First-principles data

B6 Co21 V2 [Fm-3m]
functional: r2SCAN
largest atomic moment: 2.10 μB
magnetisation: 1.04 T
size of the spin polarisation at Fermi level: 33 %

Na6Fe(SO4)4 [P21/c]
functional: r2SCAN+rVV10
remark: the magnetic order is undecided
largest atomic moment: 3.43 μB
magnetisation: 0.14 T
lead of parallel spins over the best other order: 0.0 meV per magnetic atom